| Formula | Space group | System | Theory | Density of states N(E) averaged over approximately E_F ± 0.2 eV [states/eV per atom] |
|---|---|---|---|---|
| Hf₂PdGe₂ (100) surface | P4/mbm | thickness t = 6.5 Å | mBEEF | 0.426 |
| Sc4AgZn5 | P4/mmm | - | r²SCAN | 0.612 |